Calculated properties

Calculations on the precursor complex in the gas-phase ligand metathesis of RuHCl(CO)3 with AlH3 giving RuH2(CO)3 and AlH2Cl (spin multiplicity 1) with PW6B95-D3(BJ)//ωB97X-D3(BJ) (remark: not checked against measurements) yield an enthalpy at 298 K relative to the separated reactants of -144.4 kJ/mol.
Calculations on the gas-phase adduct of W(NH2)2F4 with NH3 preceding protonolysis to W(NH2)3F3 and HF (spin multiplicity 1) with PW6B95-D3(BJ)//ωB97X-D3(BJ) (remark: not checked against measurements) yield an enthalpy at 298 K relative to the separated reactants of -58.9 kJ/mol.
With PBE0-D3(BJ)//ωB97X-D3(BJ), we obtain for the gas-phase adduct of Hf(NH2)2Cl2 with NH3 preceding protonolysis to Hf(NH2)3Cl and HCl (spin multiplicity 1) (remark: not checked against measurements) an enthalpy at 298 K relative to the separated reactants of -78.6 kJ/mol.
With ωB97M-V//ωB97X-D3(BJ), we obtain for the encounter complex of RhH(PF3)3 and N2H4 en route to the oxidative-addition product RhH(NH2)2(PF3)3 in the gas phase (spin multiplicity 1) (remark: not checked against measurements) an enthalpy at 298 K relative to the separated reactants of -75.1 kJ/mol.
Calculations on the reactant complex of the gas-phase protolysis MoO2(acac)2 + HN(CH3)2 → MoO2(N(CH3)2)(acac) + Hacac (singlet; Hacac: acetylacetone (enol), acac: acetylacetonate) with PW6B95-D3(BJ)//ωB97X-D3(BJ) (remark: not checked against measurements) yield an enthalpy at 298 K relative to the separated reactants of -27.9 kJ/mol.
With r²SCAN-D4//ωB97X-D3(BJ), we obtain for the gas-phase adduct of Al(CH3O)F2 with CH3OH preceding protonolysis to Al(CH3O)2F and HF (spin multiplicity 1) (remark: not checked against measurements) an enthalpy at 298 K relative to the separated reactants of -128.5 kJ/mol.
With r²SCAN-D4//ωB97X-D3(BJ), we obtain for the complex of TiH2Br2 with AlH2Br formed when TiHBr3 and AlH3 exchange ligands in the gas phase (spin multiplicity 1) (remark: not checked against measurements) an enthalpy at 298 K relative to the separated reactants of -116.6 kJ/mol.
With ωB97M-V//ωB97X-D3(BJ), we obtain for the product complex of the gas-phase ligand exchange Cu(dmap)2 + SiH2I2 → Cu(dmap)I + SiH2IOCH(CH2N(CH3)2)(CH3) (doublet; dmap: 1-dimethylamino-2-propoxide) (remark: not checked against measurements) an enthalpy at 298 K relative to the separated reactants of -162.3 kJ/mol.
With PBE0-D3(BJ)//ωB97X-D3(BJ), we obtain for the complex of MoO2(CH3)Br with In(CH3)2Br formed when MoO2Br2 and In(CH3)3 exchange ligands in the gas phase (spin multiplicity 1) (remark: not checked against measurements) an enthalpy at 298 K relative to the separated reactants of -113.4 kJ/mol.
With PBE0-D3(BJ)//ωB97X-D3(BJ), we obtain for the reactant complex of the gas-phase abstraction Ir(acac)3 + OH → Ir(CH3C(O)CHC(CH2)O)(acac)2 + H2O (doublet; acac: acetylacetonate) (remark: not checked against measurements) an enthalpy at 298 K relative to the separated reactants of -44.7 kJ/mol.
With PW6B95-D3(BJ)//ωB97X-D3(BJ), we obtain for the complex of MoClF4 with TiCl3F formed when MoF5 and TiCl4 exchange ligands in the gas phase (doublet spin state) (remark: not checked against measurements) an enthalpy at 298 K relative to the separated reactants of -58.8 kJ/mol.
Calculations on the reactant complex of the gas-phase ligand exchange MoO2(acac)2 + Zn(C2H5)2 → MoO2(C2H5)(acac) + Zn(C2H5)(acac) (singlet; acac: acetylacetonate) with r²SCAN-D4//ωB97X-D3(BJ) (remark: not checked against measurements) yield an enthalpy at 298 K relative to the separated reactants of -57.4 kJ/mol.
Calculations on the reactant complex of the gas-phase protolysis Cu(hfac)(cod) + HCl → Cu(cod)Cl + Hhfac (singlet; Hhfac: hexafluoroacetylacetone (enol), cod: 1,5-cyclooctadiene, hfac: hexafluoroacetylacetonate) with r²SCAN-D4//ωB97X-D3(BJ) (remark: not checked against measurements) yield an enthalpy at 298 K relative to the separated reactants of -28.7 kJ/mol.
Calculations on the reactant complex of the gas-phase protolysis MoOCl2F2 + HF → MoOClF3 + HCl (singlet) with PBE0-D3(BJ)//ωB97X-D3(BJ) (remark: not checked against measurements) yield an enthalpy at 298 K relative to the separated reactants of -24.1 kJ/mol.
With ωB97M-V//ωB97X-D3(BJ), we obtain for the reactant complex of the gas-phase abstraction Cu(P(CH3)3)Cp + Cl → Cu(P(CH2)(CH3)2)Cp + HCl (doublet spin state) (remark: not checked against measurements) an enthalpy at 298 K relative to the separated reactants of -224.0 kJ/mol.
Calculations on the post-reactive complex in the gas-phase reaction of Ni(CH2CHCH2)2 with HBr to give Ni(CH2CHCH2)Br and CH3CHCH2 (spin multiplicity 1) with PBE0-D3(BJ)//ωB97X-D3(BJ) (remark: not checked against measurements) yield an enthalpy at 298 K relative to the separated reactants of -127.5 kJ/mol.
With PBE0-D3(BJ)//ωB97X-D3(BJ), we obtain for the complex of MoO(SiHCl2)F3 with HF resulting from gas-phase silyl group transfer between MoOF4 and SiH2Cl2 (spin multiplicity 1) (remark: not checked against measurements) an enthalpy at 298 K relative to the separated reactants of 58.7 kJ/mol.
Calculations on the reactant complex of the gas-phase ligand exchange Ti(CH3CH(CH3)O)4 + Al(CH3)3 → Ti(CH3CH(CH3)O)3(CH3) + Al(CH3CH(CH3)O)(CH3)2 (spin multiplicity 1) with r²SCAN-D4//ωB97X-D3(BJ) (remark: not checked against measurements) yield an enthalpy at 298 K relative to the separated reactants of -111.0 kJ/mol.
Calculations on the reactant complex of the gas-phase oxidative addition NbCp(CO)3 + CH3CH2I → Nb(C2H5)CpI(CO)3 (spin multiplicity 1) with PBE0-D3(BJ)//ωB97X-D3(BJ) (remark: not checked against measurements) yield an enthalpy at 298 K relative to the separated reactants of -110.5 kJ/mol.
With ωB97M-V//ωB97X-D3(BJ), we obtain for the reactant complex of the gas-phase protolysis Ir(acac)(cod) + CH3CH(CH3)OH → Ir(CH3CH(CH3)O)(cod) + Hacac (singlet; Hacac: acetylacetone (enol), acac: acetylacetonate, cod: 1,5-cyclooctadiene) (remark: not checked against measurements) an enthalpy at 298 K relative to the separated reactants of -34.1 kJ/mol.
Calculations on the pre-abstraction complex for Ta(CH3O)5 + Cl → Ta(CH3O)4(HCHO) + HCl (gas phase) (doublet spin state) with PW6B95-D3(BJ)//ωB97X-D3(BJ) (remark: not checked against measurements) yield an enthalpy at 298 K relative to the separated reactants of -97.8 kJ/mol.
With PW6B95-D3(BJ)//ωB97X-D3(BJ), we obtain for the product complex of the gas-phase protolysis Ti(N(CH3)2)4 + H2O2 → Ti(N(CH3)2)3(OOH) + HN(CH3)2 (singlet) (remark: not checked against measurements) an enthalpy at 298 K relative to the separated reactants of -128.0 kJ/mol.
Calculations on the post-reactive complex in the gas-phase reaction of RhCl3 with HBr to give RhBrCl2 and HCl (spin multiplicity 1) with ωB97M-V//ωB97X-D3(BJ) (remark: not checked against measurements; a ground state's spin is unsure) yield an enthalpy at 298 K relative to the separated reactants of -74.3 kJ/mol.
With ωB97M-V//ωB97X-D3(BJ), we obtain for an intermediate of the gas-phase oxidative addition Rh(MeCp) + GeH4 → RhH(GeH3)(MeCp) (triplet, with both the old and the new bonds) (remark: not checked against measurements) an enthalpy at 298 K relative to the separated reactants of -104.6 kJ/mol.